O-vacancy defect near the interface of an amorphous ZrO₂ film on amorphous SiO₂, 4.1 Å into the amorphous SiO2 from interface 2, at a site bonded to 2 Si by hybrid DFT (HSE06) (remark: one site in one model; a metastable level; this method missed its lab check) -> thermodynamic transition level ε(+1/0) relative to the valence band maximum of amorphous ZrO₂ 1.30 eV, depth of the (+1/0) defect level below the conduction band edge of amorphous ZrO₂ 3.76 eV, thermodynamic transition level ε(+1/0) relative to the valence band maximum of amorphous SiO₂ 1.80 eV, depth of the (+1/0) defect level below the conduction band edge of amorphous SiO₂ 5.67 eV